HfCoGe in Pnma, #62, +1% [010] uniaxial strain
functional: GGA-PBEsol
volume: 14.8 Å³ per atom

RbCuAlF6 in P312
functional: r²SCAN
magnetic moment: 0.11 μB per atom

MgPt4PdSb in P4/mmm, #123, -0.75% (001) biaxial strain
functional: HSEsol
density of states within about 0.2 eV of the Fermi level: 0.246 states/eV per atom

Mn2NiSi in I4/mmm, #139
functional: LDA
formation energy: -0.31 eV per atom

InAl2B5N8 in P3m1, #156, using the GaAl2B5N8 cell parameters
functional: r2SCAN+D3(BJ)-ATM
density of states within about 0.4 eV of the Fermi level: 0.191 states/eV per atom

Ga2Te5 in I4/m, +1.12% shear strain between [001] and [100]
functional: r²SCAN
energy relative to the unstrained cell: 0.208 meV/atom
shear stress: 0.181 GPa

C18H16Cl2N4Pd in P-1, #2, pressure: 1 GPa
functional: HSE06+D3
remark: doubtful
hole mass (harmonic mean over directions): 2.160 m_e

Co3PtSe4S4 in C2/m
functional: LDA
remark: doubtful: it includes the strain energy of another functional's geometry
formation energy: -0.46 eV per atom